First-principles data

LaPtCu4 in F-43m, Ga substituting for Pt, 1 in 4 by r2SCAN+SOC -> density of states within about 0.4 eV of the Fermi energy 0.427 states/eV per atom
GeMn₂Ni₃ in R3̄m, #166, point defect V_{Ge}×, supercell size: 24 atoms by r2SCAN+rVV10 -> density of states within about 0.4 eV of the Fermi energy 0.625 states/eV per atom, electron spin polarization in an energy window around EF -31.36 %, net spin magnetisation per cell 37.16 Bohr magnetons, max. atomic spin moment ms 4.077 Bohr magnetons
Ba₆FO₅ in C2/m, #12 by HSEsol -> density of states within about 0.4 eV of the Fermi energy 0.161 states/eV per atom
AgCu5 in Cmmm, (010) surface, 16.4 Å film by DFT (LDA) (remark: doubtful) -> density of states within about 0.2 eV of the Fermi energy 0.373 states/eV per atom
N₅Zr₄, (100) slab, thickness of about 11 Å, with substitution of the outermost N by O by DFT (LDA) -> work function φ 1.6 eV
Mo₂Ta₅ (101) surface in I4/mmm, #139, 9.6 Å thin film by hybrid DFT (HSE06) -> calculated band-gap energy 0.0 eV
Al₅La₃Ni in P31m, #157, point defect Sn_{Al} (9-fold site), 1 out of 15 by DFT (r2SCAN) -> length of lattice vector a 7.299 Å, lattice parameter c 4.534 Å, average distance from the dopant site to its 9 nearest neighbors 3.142 Å, atomic volume change ΔΩ/Ω0 1.313 %
HfS2 in R-3m, sheet, 3 layers by HSE06+D3 -> ionization potential (IP) 7.0 eV